DFT results

HISS gives an O vacancy (V_O) near the interface in Al-doped HfO2 on SiO2 on Si(001) (0.8 Å into the amorphous SiO2 from interface 2, the first interface of SiO2 with HfO2, total charge 0, reaction: Si-Si + HF → Si-F + H-Si) (remark: one path at one site in one model; may include a change elsewhere in the stack; not checked against measurements) an energy of the initial state relative to the neutral site alone and HF in the gas of -0.03 eV, an energy of the transition state relative to the neutral site alone and HF in the gas of 0.91 eV and an energy of the final state relative to the neutral site alone and HF in the gas of -1.59 eV. HSE06 hybrid DFT predicts that a regular Si-Si bond adjacent to the SiO2-on-relaxed-Si0.25Ge0.75(001) interface (0.7 Å into the Si0.25Ge0.75 from interface 2, total charge 0, reaction: Si-Si + HF → Si-F + H-Si) (remark: one path at one site in one model; not checked against measurements) has an energy of the initial state relative to the neutral site alone and HF in the gas of 0.02 eV, an energy of the transition state relative to the neutral site alone and HF in the gas of 1.86 eV and an energy of the final state relative to the neutral site alone and HF in the gas of 0.07 eV. r2SCAN meta-GGA predicts that near-interface oxygen vacancy in a-La2O3/a-SiO2 (1.2 Å into the amorphous SiO2 from interface 1, total charge 0, reaction: Si-Si + HF → Si-F + H-Si) (remark: one path at one site in one model; may include a change elsewhere in the stack; not checked against measurements) has an energy of the initial state relative to the neutral site alone and HF in the gas of -0.59 eV and an energy of the transition state relative to the neutral site alone and HF in the gas of 0.93 eV. RPBE gives a regular Al–O bond near the Al2O3/GaN(0001) interface (1.1 Å into the amorphous Al2O3 from interface 2, the N face, (000-1), of GaN against Al2O3, total charge 0, reaction: among the atoms of Al-O + HF, a step that breaks Al-O and O-H and forms Al-O and O-H) (remark: one path at one site in one model; not checked against measurements) an energy of the initial state relative to the neutral site alone and HF in the gas of 1.03 eV and an energy of the final state relative to the neutral site alone and HF in the gas of 1.40 eV. HSE06 hybrid DFT gives a regular Si-Si bond site in the near-interface region of SiO2 on (001)-oriented Si0.75Ge0.25 pseudomorphically strained to Si (1.5 Å into the Si0.75Ge0.25 from interface 1, total charge 0, reaction: Si-Si + HF → Si-F + H-Si) (remark: one path at one site in one model; not checked against measurements) an energy of the initial state relative to the neutral site alone and HF in the gas of 1.57 eV and an energy of the final state relative to the neutral site alone and HF in the gas of -0.07 eV. RPBE predicts that O vacancy close to the Si(001)/Si4O5N2 interface (4.7 Å into the amorphous Si4O5N2 from interface 1, total charge 0, reaction: among the atoms of Si-Si + HF, a step that breaks F-H and forms Si-H and Si-F) (remark: one path at one site in one model; the start is hardly a minimum; may include a change elsewhere in the stack; the reactants have a lower arrangement; not checked against measurements) has an energy of the initial state relative to the neutral site alone and HF in the gas of 0.82 eV. r2SCAN meta-GGA predicts that a regular Si-O bond near the interface of SiO2 on Si0.5Ge0.5(001) strained to Si (0.6 Å into the Si0.5Ge0.5 from interface 1, total charge 0, reaction: Si-O + HF → Si-F + H-O) (remark: one path at one site in one model; not checked against measurements) has an energy of the initial state relative to the neutral site alone and HF in the gas of -0.02 eV, an energy of the transition state relative to the neutral site alone and HF in the gas of 1.00 eV and an energy of the final state relative to the neutral site alone and HF in the gas of 0.58 eV.